* Bi4SnSiO10 (space group Cm): DFT-HSE06 (remark: doubtful: the cell and its end members may not have kept one structure) ΔE_mix vs. Cmc21 Bi₂SnO₅ and Cmc21 Bi₂SiO₅ 3.638 meV atom⁻¹